First-principles data

hydroxylated m-ZrO₂(1̄11) at a bridging OH coverage of 4.5 nm⁻², surface O atom (bonded to 2 Zr, and to Zr of the adsorbate; 0.4 Å below the adsorbate-free surface's top heavy atom) beside the adsorbed product of the step (O)2Zr(NEtMe)2* + H2O → (O)2Zr(NEtMe)(OH)* + HNEtMe (earlier: Zr(NEtMe)4 binds at O-H and loses NEtMe as HNEtMe, then the grafted group loses NEtMe as HNEtMe to another O-H), coverage = 0.75/nm2
functional: HSE06 ΔSCF on r2SCAN+rVV10 geometries
remark: its lab check passed, but had no case like this; the product may have lower forms
O 1s BE (vs. E_vac of the adsorbate-free surface, one-point calibration to experiment): 534.24 eV
EB(O 1s) − EB(substrate O 1s): -0.39 eV

hydroxylated wz-ZnO(0001) (5.6 μ-OH nm⁻²), surface O atom (bonded to 3 Zn, and to Ga of the adsorbate; 0.1 Å above the adsorbate-free surface's top heavy atom) beside the adsorbed product of the step O-H* + O-GaMe2* → (O)2GaMe* + CH4 (earlier: GaMe3 binds at O-H and loses Me as CH4), coverage = 0.92/nm2
functional: HSE06 ΔSCF on r2SCAN+rVV10 geometries
remark: its lab check passed, but had no case like this; the slab has an unscreened polarization field; the slab's own field lowers the top's lines by roughly 0.2 eV against the substrate's; the product may have lower forms
O 1s BE (vs. E_vac of the adsorbate-free surface, one-point calibration to experiment): 532.22 eV
EB(O 1s) − EB(substrate O 1s): -0.89 eV

surface-hydroxylated (0001) α-Al₂O₃ (areal density of bridging OH = 15.3 nm⁻²), surface O atom (bonded to H and 2 Al, and to Al of the adsorbate; donating 2 H bonds to O; level with the adsorbate-free surface's top heavy atom; one of 2 alike) beside the adsorbed product of the step O-AlMeCl* + O3 → O-AlCl(OOOMe)* (earlier: AlMe2Cl monomer binds at O-H and loses Me as CH4), coverage = 0.73/nm2
functional: PBEsol ΔSCF on r2SCAN+rVV10 geometries
remark: its lab check passed, but had no case like this; the product may have lower forms
O 1s BE (vs. E_vac of the adsorbate-free surface, one-point calibration to experiment): 536.44 eV
EB(O 1s) − EB(substrate O 1s): 2.10 eV

α-cristobalite SiO2(101) with 4.9 single silanols per nm², surface O atom (bonded to Si, and to Si of the adsorbate; 0.1 Å above the adsorbate-free surface's top heavy atom) beside the adsorbed product of the step O-SiH2(NHtBu)* + OH → O-SiH(NHtBu)(OH)* + H (earlier: SiH2(NHtBu)2 binds at O-H and loses NHtBu as tBuNH2), coverage 0.61 per nm²
functional: PBEsol ΔSCF on r2SCAN+rVV10 geometries
remark: its lab check passed, but had no case like this; the product may have lower forms
O 1s BE (vs. E_vac of the adsorbate-free surface, one-point calibration to experiment): 537.86 eV
EB(O 1s) − EB(substrate O 1s): -0.08 eV

hydroxylated m-HfO₂(001) at a bridging OH coverage of 7.6 nm⁻², surface O atom (bonded to H and 2 Hf, and to Si of the adsorbate; 0.2 Å above the adsorbate-free surface's top heavy atom) beside the adsorbed product of the step O-H* + Si2Cl6 → O-Si(SiCl3)Cl2* + HCl (SiCl3 = trichlorosilyl), coverage = 0.95/nm2
functional: HSE06 ΔSCF on r2SCAN+rVV10 geometries
remark: its lab check passed, but had no case like this; the product may have lower forms
O 1s BE (vs. E_vac of the adsorbate-free surface, one-point calibration to experiment): 537.87 eV
EB(O 1s) − EB(substrate O 1s): 2.56 eV

pristine palladium (111) substrate, O atom (bonded to H and C) of intact adsorbed acetic acid, coverage = 0.95/nm2
functional: RPBE ΔSCF on r2SCAN+rVV10 geometries
O 1s binding energy (referenced to the Fermi level, calibrated to one measured line): 532.92 eV

(0001) face of hexagonal-phase La₂O₃ after hydroxylation, with OH at an areal density of 10.0 nm⁻², surface O atom (bonded to 2 H and 2 La; donating an H bond to F, donating an H bond to O; 0.2 Å above the adsorbate-free surface's top heavy atom) beside intact adsorbed MoF6, coverage = 0.83/nm2
functional: PBEsol ΔSCF on r2SCAN+rVV10 geometries
remark: its lab check passed, but had no case like this; one of several forms of this termination; the surface is metastable, as it has a lower form; a bond of the surface opens; a little less sure, as it converged slowly
O 1s BE (vs. E_vac of the adsorbate-free surface, one-point calibration to experiment): 536.32 eV

dimerized Si(100) (2×1) fully covered by OH/H pairs, one per dimer, with the OH groups in line along one side of the row, O atom (in C3HCoNO4; bonded to N, and to Si of the surface) of reacted Co(CO)3(NO) (turned into C3HCoNO4 (with H from the slab, on Si)), coverage = 0.85/nm2
functional: r2SCAN ΔSCF on r2SCAN+rVV10 geometries
remark: its lab check passed, but had no case like this; the surface is metastable, as it has a lower form; other products may be lower; less sure, as electrons probably drifted into a level that the hole pulls down
O 1s BE (vs. E_vac of the adsorbate-free surface, one-point calibration to experiment): 536.52 eV

hydroxyl-terminated bixbyite In₂O₃(111) with 3.4 bridging OH groups per square nanometer, surface O atom (bonded to 3 In, and to In of the adsorbate; 0.4 Å below the adsorbate-free surface's top heavy atom) beside the adsorbed product of the step O-H* + InMe3 → O-InMe2* + CH4, coverage = 0.56/nm2
functional: r2SCAN ΔSCF on r2SCAN+rVV10 geometries
remark: its lab check passed, but had no case like this; the product may have lower forms
O 1s BE (vs. E_vac of the adsorbate-free surface, one-point calibration to experiment): 534.00 eV
EB(O 1s) − EB(substrate O 1s): 0.13 eV
O 1s CLS in the initial-state approximation, relative to the substrate peak: 0.07 eV
O 1s core-level shift from the substrate line (final-state part only): 0.06 eV

pristine iridium (111) substrate, O atom (bonded to 3 Ir of the surface) of the adsorbed product of the step RuO4 → RuO3* + O*, coverage = 0.98/nm2
functional: PBEsol ΔSCF on r2SCAN+rVV10 geometries
remark: its lab check passed, but had no case like this; the product may have lower forms
O 1s binding energy (referenced to the Fermi level, calibrated to one measured line): 530.45 eV

a-InGaZnO₄ (6.9 OH/nm²), O atom (in C4H11O3Si; bonded to C and Si) of the adsorbed product of the step O-Si(OEt)3* + H2O → O-Si(OH)(OEt)2* + EtOH (earlier: Si(OEt)4 binds at O-H and loses OEt as EtOH), coverage = 0.86/nm2
functional: PBEsol ΔSCF on r2SCAN+rVV10 geometries
remark: its lab check passed, but had no case like this; one small patch, and a learned potential made the glass; the surface is metastable, as it has a lower form; the product may have lower forms
O 1s BE (vs. E_vac of the adsorbate-free surface, one-point calibration to experiment): 536.47 eV
EB(O 1s) − EB(substrate O 1s): 1.83 eV

clean β-Ga₂O₃(010) surface, surface O atom (bonded to 2 Ga, and to B of the adsorbate; 0.9 Å above the adsorbate-free surface's top heavy atom) beside reacted B2H6 (split into B2H5 (on O) and H (on Ga)), coverage = 0.73/nm2
functional: HSE06 ΔSCF on r2SCAN+rVV10 geometries
remark: its lab check passed, but had no case like this; the surface is metastable, as it has a lower form; other products may be lower
O 1s BE (vs. E_vac of the adsorbate-free surface, one-point calibration to experiment): 537.87 eV
EB(O 1s) − EB(substrate O 1s): 1.58 eV

sandwich of non-crystalline SiO₂ between tungsten (110) slabs enriched in oxygen by 1.8 atoms per nm², O atom (bonded to 1 Si at 1.60 Å and 1 La at 2.20 Å with an angle of 137°; bonded to the added La; 4.5 Å into the amorphous SiO2 from the electrode's outer plane) at La on Si's site (3.0 Å into the amorphous SiO2 from the electrode's outer plane) in a stack
functional: PBEsol ΔSCF on r2SCAN geometries
remark: atoms' shifts narrowly missed their lab check; one small model of the interface; the stack has a lower, rebuilt form; includes a wider rearrangement of the stack; atoms move off their sites; the oxide's binding energies are probably too high
O 1s BE (vs. EF, calibrated to one measured line): 530.81 eV

clean β-Si₃N₄(0001) surface, O atom (bonded to H and O; donating an H bond to N) of intact adsorbed H2O2, coverage = 0.67/nm2
functional: HSE06 ΔSCF on r2SCAN+rVV10 geometries
remark: its lab check passed, but had no case like this; the surface is metastable, as it has a lower form; at best metastable, as a reacted form is lower; less sure, as electrons probably drifted into a level that the hole pulls down
O 1s BE (vs. E_vac of the adsorbate-free surface, one-point calibration to experiment): 538.75 eV

Pt(111), with a quarter layer of O in fcc hollows (2×2), O atom (in C8H10O2Ru; bonded to C; the higher in binding energy of 2 such) of the adsorbed product of the step Ru(dmbd)(CO)3 → Ru(dmbd)(CO)2* + CO* (dmbd = 2,3-dimethylbutadiene), coverage 0.94 per nm²
functional: r2SCAN ΔSCF on r2SCAN+rVV10 geometries
remark: its lab check passed, but had no case like this; the program warned about the relaxation's electronic state; the product may have lower forms
O 1s binding energy (referenced to the Fermi level, calibrated to one measured line): 531.39 eV

pristine molybdenum (110) substrate, O atom (bonded to C and Si, and to Mo of the surface; one of 3 alike) of intact adsorbed Si(nPr)(OMe)3, coverage = 0.65/nm2
functional: PBEsol ΔSCF on r2SCAN+rVV10 geometries
remark: its lab check passed, but had no case like this; at best metastable, as a reacted form is lower
O 1s binding energy (referenced to the Fermi level, calibrated to one measured line): 533.49 eV

Ru(0001)-p(2×2)-O (θ = 1/4, hcp sites), surface O atom (bonded to Ru, and to Si of the adsorbate; 0.8 Å above the adsorbate-free surface's top heavy atom) beside reacted SiH3(NEt2) (split into C4H11NSi (on O and Ru) and 2 × H (on Ru)), coverage = 0.99/nm2
functional: PBEsol ΔSCF on r2SCAN+rVV10 geometries
remark: its lab check passed, but had no case like this; other products may be lower
O 1s binding energy (referenced to the Fermi level, calibrated to one measured line): 529.44 eV

bare AlN(10-10), O atom (bonded to C; one of 2 alike) of intact adsorbed Mo(CO)6, coverage 1.08 per nm²
functional: r2SCAN ΔSCF on r2SCAN+rVV10 geometries
remark: its lab check passed, but had no case like this; a bond of the surface opens
O 1s BE (vs. E_vac of the adsorbate-free surface, one-point calibration to experiment): 537.16 eV

clean (100) surface of MgO, surface O atom (bonded to 5 Mg, and to Al of the adsorbate; 0.3 Å above the adsorbate-free surface's top heavy atom) beside intact adsorbed AlMe2(OiPr), coverage = 0.71/nm2
functional: r2SCAN ΔSCF on r2SCAN+rVV10 geometries
remark: its lab check passed, but had no case like this
O 1s BE (vs. E_vac of the adsorbate-free surface, one-point calibration to experiment): 534.85 eV
EB(O 1s) − EB(substrate O 1s): 0.98 eV
O 1s CLS in the initial-state approximation, relative to the substrate peak: 1.07 eV
O 1s core-level shift from the substrate line (final-state part only): -0.09 eV